DFT results

Sb2Te3 (antimony tritelluride), Te PKA, tetradymite structure, primary knock-on atom coordinated by 6 Sb, 140-atom simulation cell at 0 K with the r2SCAN+rVV10 lattice, recoil roughly parallel to one bond, toward the neighbour (about 3° off), 3° from the nearest bond direction, 132° from [0001], straight-line path passing 0.2 Å from the Sb atom 3.2 Å ahead | r2SCAN molecular dynamics (remark: not checked against measurements; from the kinematics of one head-on collision with a free atom) | kinematic threshold energy Eth of incident H ions for any lasting lattice damage: 279 eV | kinematic threshold energy Eth of incident He ions for any lasting lattice damage: 73.7 eV | kinematic threshold energy Eth of incident B ions for any lasting lattice damage: 30.2 eV | kinematic threshold energy Eth of incident F ions for any lasting lattice damage: 19.3 eV | kinematic threshold energy Eth of incident Ar ions for any lasting lattice damage: 12.0 eV | kinematic threshold energy Eth of incident As ions for any lasting lattice damage: 9.32 eV